Calculated properties

r²SCAN gives PtAgCuAl (Pmmm) ([010] axis strained uniaxially by +1%) a density of states within about 0.2 eV of the Fermi level of 0.338 states/eV per atom, a mean Fermi velocity of 7.818 10⁵ m/s, an energy relative to the unstrained cell of 0.219 meV/atom and a uniaxial stress, positive in tension of 0.627 GPa.
WC+SOC gives Au3In (Pm-3m) a density of states within about 0.2 eV of the Fermi level of 0.321 states/eV per atom and a mean Fermi velocity of 11.44 10⁵ m/s.
DFT-LDA predicts that AuCuSn2 (Pnnm) has a density of states within about 0.2 eV of the Fermi level of 0.338 states/eV per atom.
DFT-LDA predicts that niobium(IV) oxide (I4_1/amd) has a density of states within about 0.2 eV of the Fermi level of 0.239 states/eV per atom.
r²SCAN gives CoPdSi2 (P21) (+2.4% uniaxial strain along [100]) a density of states within about 0.2 eV of the Fermi level of 0.398 states/eV per atom, an energy relative to the unstrained cell of 2.597 meV/atom and a uniaxial stress, positive in tension of 2.603 GPa.
GGA-PBE gives InAuPdSn (P3m1) a density of states within about 0.2 eV of the Fermi level of 0.523 states/eV per atom and a mean Fermi velocity of 7.657 10⁵ m/s.
DFT-LDA predicts that Pt4AgCuIn2 (P4/mmm) (-4.5% strain along the [110] axis, no transverse cell relaxation) has a density of states within about 0.2 eV of the Fermi level of 0.232 states/eV per atom, an energy relative to the unstrained cell of 37.60 meV/atom and a uniaxial stress, positive in tension of -18.58 GPa.
DFT-LDA predicts that MnNi2Ge2 (Cmcm) (under biaxial strain of -2% in the (100) plane) (remark: doubtful) has a density of states within about 0.2 eV of the Fermi level of 1.444 states/eV per atom, an energy relative to the unstrained cell of 7.045 meV/atom and a mean in-plane stress, positive in tension of -4.417 GPa.
GGA-PBE predicts that Hf4TiC2N3 (R3m) ([0001] axis strained uniaxially by -0.75%) has a density of states within about 0.2 eV of the Fermi level of 0.250 states/eV per atom.
GGA-PBE predicts that ordered LaScSn0.5Si0.5 (I4mm) has a density of states within about 0.2 eV of the Fermi level of 1.404 states/eV per atom.
r²SCAN predicts that cubic titanium(II) hydride has a density of states within about 0.2 eV of the Fermi level of 0.554 states/eV per atom and a mean Fermi velocity of 1.958 10⁵ m/s.
GGA-PBE predicts that MgPtAgGa (F-43m) has a density of states within about 0.2 eV of the Fermi level of 0.326 states/eV per atom and a mean Fermi velocity of 10.07 10⁵ m/s.
GGA-PBE predicts that B2 iron monosilicide (remark: doubtful) has a density of states within about 0.2 eV of the Fermi level of 0.238 states/eV per atom and a mean Fermi velocity of 2.060 10⁵ m/s.
LAK gives Pb4HgSe5 (I4/mmm) (remark: doubtful) a density of states within about 0.2 eV of the Fermi level of 0.032 states/eV per atom.
DFT-LDA predicts that HfWN2 (P-6m2) (shear strain of +3.38% between the [0001] and [11-20] directions) has a density of states within about 0.2 eV of the Fermi level of 0.355 states/eV per atom, a mean Fermi velocity of 2.778 10⁵ m/s, an energy relative to the unstrained cell of 6.593 meV/atom and a shear stress of 5.826 GPa.
DFT-LDA predicts that ordered ReS1.5Te0.5 (P3m1) has a density of states within about 0.2 eV of the Fermi level of 0.808 states/eV per atom and a largest spin moment on one atom of 0.000 μB.
GGA-PBE gives Pd5B (I4/mmm) ([110] axis strained uniaxially by +2.4%) a density of states within about 0.2 eV of the Fermi level of 0.708 states/eV per atom, an energy relative to the unstrained cell of 4.053 meV/atom and a uniaxial stress, positive in tension of 3.868 GPa.
GGA-PBEsol predicts that Cs3Bi2 (C2/c) (-1% uniaxial strain along [100]) has a density of states within about 0.2 eV of the Fermi level of 1.165 states/eV per atom, an energy relative to the unstrained cell of 0.194 meV/atom and a uniaxial stress, positive in tension of -0.105 GPa.
revPBE+SOC predicts that bcc elemental tantalum has a density of states within about 0.2 eV of the Fermi level of 1.353 states/eV per atom and a mean Fermi velocity of 5.934 10⁵ m/s.
GGA-PBE gives molybdenum (Im-3m) (under an applied pressure of 12 GPa) a density of states within about 0.2 eV of the Fermi level of 0.617 states/eV per atom and a mean Fermi velocity of 8.153 10⁵ m/s.
GGA-PBE gives ZrTaSi2 (Pmmm) (under an applied pressure of 12 GPa) a density of states within about 0.2 eV of the Fermi level of 0.525 states/eV per atom.
rev-vdW-DF2 gives Sb4PI (P4mm) a density of states within about 0.2 eV of the Fermi level of 0.493 states/eV per atom.
GGA-PBE gives Co2Pt2PdNi (C2/m) (under biaxial strain of +1% in the (001) plane) a density of states within about 0.2 eV of the Fermi level of 1.111 states/eV per atom, a spin polarisation near the Fermi level of -60.89 %, a largest spin moment on one atom of 1.947 μB, an energy relative to the unstrained cell of 2.634 meV/atom and a mean in-plane stress, positive in tension of 3.129 GPa.
GGA-PBE predicts that tungsten silicide (Immm) (cell parameters taken from TiSi2) has a density of states within about 0.2 eV of the Fermi level of 0.315 states/eV per atom and a mean Fermi velocity of 5.919 10⁵ m/s.